Computed values

- the reaction cyclo[CH(O)CHCHCHCH]* → CHCHCHCHCHO* on Rh(111): harmonic transition-state theory on RPBE//rev-vdW-DF2 log10 of the forward rate constant in s⁻¹ (200 °C) 6.4, log10 of the forward rate constant in s⁻¹ (300 °C) 7.6, log10 of the forward rate constant in s⁻¹ (400 °C) 8.5, log10 of the backward rate constant in s⁻¹ (300 °C) 4.5